full matrix elements in PBEsol, on HSE06's bands gives ScAlO3 perovskite (Pnma) a μn computed using full matrix elements of 4 cm² V⁻¹ s⁻¹.
full matrix elements in PBEsol, on HSE06's bands predicts that cubic CoAsS (P2_13) has a μn computed using full matrix elements of 30 cm² V⁻¹ s⁻¹ and a μh from full matrix elements of 360 cm² V⁻¹ s⁻¹.
full matrix elements in PBEsol, on HSE06's bands gives Cd3Se2S (Cc) a μn computed using full matrix elements of 740 cm² V⁻¹ s⁻¹ and a μh from full matrix elements of 50 cm² V⁻¹ s⁻¹.
full matrix elements in PBEsol, on HSE06's bands predicts that cubic Cd4TeSe3 (P-43m) (carriers: electrons) has a μn computed using full matrix elements of 1100 cm² V⁻¹ s⁻¹.